First-principles data

Compound & System & Theory & Remark & Result \\
\hline
TiO₂ (rutile) & (101) film strained 25% of the way to the lattice of SnO2, space group P1, the ideal rutile cell's axes & r2SCAN+rVV10 & not checked against measurements; its symmetry isn't settled & unit-cell dimension a 4.620 angstrom; length of lattice vector b 4.625 angstrom; unit cell parameter c 2.945 angstrom; V per formula unit 31.45 Å^3; largest departure of a unit-cell angle from 90° 1.0 deg \\
wurtzite Al0.75Sc0.25N with C on 4.17% of the anion sites and O on 4.17% of the anion sites & stress-free, one quasi-random Al36Sc12C2N44O2 cell & DFT-HSE06 & not checked against measurements & a-axis length 3.238 angstrom; c lattice parameter 4.946 angstrom \\